| compound | space group | method | bulk modulus [GPa] |
|---|---|---|---|
| RbTlO | R3m, no. 160 | PBEsol | 28 |